First-principles data

Within PBEsol, the (010) surface of V5Si (Cmmm) (18.3 Å film) is found to have a surface formation energy of 3.16 J/m². A neutral Pd vacancy in Sc2PdAg (Fm-3m) (32-atom cell) was studied in LDA (VWN), where its density of electronic states g(E) within roughly 0.4 eV on either side of the Fermi level equals 0.931 states/eV per atom. Within PBEsol, the (110) surface of TiAuAl (I4mm) (10.4 Å film) is found to have an electron work function of 4.35 eV. CoIrHfSc (F4̄3m) was studied in BEEF-vdW (remark: doubtful: it includes the strain energy of another functional's geometry), where its formation energy equals -0.74 eV per atom.